cubic BAs, substitutional cobalt on the boron site (CoB), 1 in 27 | PBEsol (remark: doubtful) | energy of substitution: 1.88 eV
(11$\bar{2}$0)-oriented MgB surface (R$\bar{3}$m, rhombohedral), 7.8 Å film | PBEsol | average DOS within approximately ±0.2 eV of the Fermi level: 0.295 states/eV per atom
(100)-oriented YGe surface (Pnma, orthorhombic), 11.8 Å film | HSEsol (remark: doubtful: it includes the strain energy of another functional's geometry) | γ$_{surf}$: 1.74 J m⁻²
(0001)-oriented Ti$_{4}$Ir$_{3}$ surface (P6$_{3}$/m, hexagonal), 11.0 Å film | r2SCAN | average DOS within approximately ±0.2 eV of the Fermi level: 0.922 states/eV per atom
ordered Zr$_{0.5}$Ti$_{0.5}$I$_{2.5}$Br$_{0.5}$ (Cm, monoclinic) | PBEsol+SOC (remark: doubtful: the k-mesh, or the interpolation on it, may be too coarse) | magnetic moment: 0.10 μB per atom
Ca$_{4}$YSe$_{5}$ (I4/m, tetragonal) | r2SCAN | average DOS within approximately ±0.4 eV of the Fermi level: 0.245 states/eV per atom
(010)-oriented Mg$_{3}$SeTe$_{2}$ surface (Cc, monoclinic), 13.3 Å film | HSE06 | avg. NN distance r$_{NN}$: 2.620 Å | film thickness measured between the outermost atomic centers: 11.54 Å | minimum interatomic distance: 2.500 Å
TiRh2 (Cmmm), (100) surface, 7.6 Å film | PET-OMAD-S (machine-learned potential) | γ$_{surf}$: 2.50 J m⁻²
Ag$_{3}$CuAl$_{2}$, (110) slab, about 9 Å thick (on the ordered crystal's own axes) | vdW-DF2 | WF: 4.43 eV
Ca$_{5}$Ag (C2/m, monoclinic), neutral calcium vacancy (VCa) (12-fold site), 36-atom cell | HISS | average DOS within approximately ±0.4 eV of the Fermi level: 0.789 states/eV per atom
TaOI$_{2}$, neutral iodine vacancy (VI) (site 1 of 2) in a sheet, 32-atom cell | HSE06 | calculated maximum bandgap in the neighbourhood of the Fermi energy: 1.717 eV | calculated HOMO-LUMO energy gap ΔE$_{HL}$: 0.000 eV
strontium chromium manganese fluoride SrCrMn2F8 (Cmmm) | r2SCAN (remark: not the ground state) | cell length a: 7.010 Å | b lattice parameter: 7.389 Å | lattice constant c: 6.769 Å | ρ: 3.803 g cm⁻³ | avg. NN distance r$_{NN}$: 2.101 Å | minimum interatomic distance: 2.013 Å
Zr$_{2}$Nb$_{2}$CN (P4mm, tetragonal), neutral zirconium vacancy (VZr) (next to 1 N), 24-atom cell | r2SCAN | average DOS within approximately ±0.4 eV of the Fermi level: 0.716 states/eV per atom
(10$\bar{1}$1)-oriented Sn$_{3}$As$_{2}$S$_{6}$ surface (P$\bar{3}$, trigonal), 4.4 Å film | HISS | calculated band gap: 1.29 eV
CeNi$_{4}$B (P6/mmm, hexagonal), neutral nickel vacancy (VNi) (6-fold site), 36-atom cell, from the pure elements | HSE06 (remark: doubtful: it includes the strain energy of another functional's geometry) | defect formation energy: 1.27 eV
(010)-oriented ordered Hf$_{0.5}$Ti$_{0.5}$SiO$_{4}$ surface (Immm, orthorhombic), 9.4 Å film | HISS | VBM depth below vacuum: 9.32 eV